Within r2SCAN, Ga<sub>2</sub>TaNbO<sub>8</sub> (gallium tantalum niobium oxide) (Cm, monoclinic) (remark: doubtful) is found to have an average electron effective mass of 1.80 m0. TaNb<sub>2</sub>N<sub>5</sub> (tantalum niobium nitride) (Cmc2<sub>1</sub>, orthorhombic) was studied in r²SCAN+SOC, where its average electron effective mass equals 0.45 m0. Cs<sub>2</sub>Mg<sub>2</sub>Si<sub>2</sub>O<sub>7</sub> (P-31m, trigonal) was studied in PBEsol, where its average electron effective mass equals 0.37 m0. the Ti-Au-Ga compound TiAuGa (F-43m, cubic) was studied in LMBJ, where its average electron effective mass equals 0.82 m0. Within PBEsol+D3, BeZn<sub>2</sub>S<sub>3</sub> (beryllium zinc sulfide) (P3m1, trigonal) is found to have an average electron effective mass of 0.21 m0. KInSTe (Cc, monoclinic) was studied in PBEsol, where its average electron effective mass equals 0.27 m0. Within rev-vdW-DF2, AgCuZnSiTe<sub>2</sub>Se<sub>2</sub> (P1, triclinic) is found to have an average electron effective mass of 0.08 m0. Within HLE17, the Ti-Rh-Bi compound TiRhBi (F-43m, cubic) is found to have an average electron effective mass of 0.66 m0. Ca3SnSe4 (Pm-3m) was studied in BEEF-vdW, where its average electron effective mass equals 0.10 m0. Tl<sub>2</sub>LiIrCl<sub>6</sub> (thallium lithium iridium chloride) (I4/m, tetragonal) was studied in SG4, where its average electron effective mass equals 0.78 m0. Within r²SCAN+rVV10, Ba<sub>2</sub>Ag<sub>5</sub>SbSe<sub>5</sub>S (Cm, monoclinic) is found to have an average electron effective mass of 0.51 m0. Within LMBJ, Al<sub>3</sub>GaSnSb<sub>2</sub>Te (Cm, monoclinic) is found to have an average electron effective mass of 0.18 m0.